Calculated properties

Q: What does r2SCAN meta-GGA give for ilmenite-type CuVO3 (R-3)?
A: The calculated band gap is 0.71 eV.

Task: estimate the r2SCAN meta-GGA result for a (201) slab of orthorhombic Pt27Cu5 (Cmmm).
Answer: surface energy 1.71 J/m2

Q: What does r2SCAN meta-GGA give for orthorhombic Ti6SiN4 (Cmcm)?
A: The volume is 11.1 Å³/atom.

Task: estimate the r2SCAN meta-GGA result for tetragonal Zr5RuN3 (P4/mmm).
Answer: shear modulus 113 GPa and Young's modulus 288 GPa